| compound | space group | system | theory | result |
|---|---|---|---|---|
| orthorhombic AlAuMn<sub>2</sub> | Pmmm | biaxially strained by +0.75% in the (001) plane | PBEsol | longest Au–X distance (X = first-shell neighbor) 2.823 Å; ε<sub>zz</sub> (z normal to the (001) plane) -0.524 % |
| orthorhombic Sn<sub>8</sub>AuPd | C222 | biaxially strained by -0.75% in the (001) plane | PBE | longest Au–X distance (X = first-shell neighbor) 2.938 Å; ε<sub>zz</sub> (z normal to the (001) plane) 0.611 % |
| orthorhombic Sn<sub>2</sub>CuAu | Imm2 | biaxially strained by -3% in the (100) plane | PBE | longest Au–X distance (X = first-shell neighbor) 2.930 Å; ε<sub>zz</sub> (z normal to the (100) plane) 3.348 % |
| orthorhombic Sn<sub>3</sub>CuAu<sub>2</sub> | Cmc2<sub>1</sub> | biaxially strained by +2% in the (001) plane | PBE | longest Au–X distance (X = first-shell neighbor) 3.084 Å; ε<sub>zz</sub> (z normal to the (001) plane) -1.208 % |
| orthorhombic Sn<sub>8</sub>AuNi | C222 | ε_[001] = +4.5%, uniaxial | PBE | longest Au–X distance (X = first-shell neighbor) 2.969 Å; mean transverse normal strain -0.911 % |
| orthorhombic Nb<sub>2</sub>BiAuO<sub>6</sub> | Pmm2 | biaxially strained by -1.5% in the (100) plane | PBEsol | longest Au–X distance (X = first-shell neighbor) 3.164 Å; ε<sub>zz</sub> (z normal to the (100) plane) 1.076 % |
| orthorhombic Au<sub>7</sub>Pd | Cmmm | - | PBEsol | longest Au–X distance (X = first-shell neighbor) 2.937 Å |
| ε-Sn<sub>2</sub>Au | - | biaxially strained by +1.5% in the (001) plane | PBE | longest Au–X distance (X = first-shell neighbor) 2.895 Å; ε<sub>zz</sub> (z normal to the (001) plane) -1.610 % |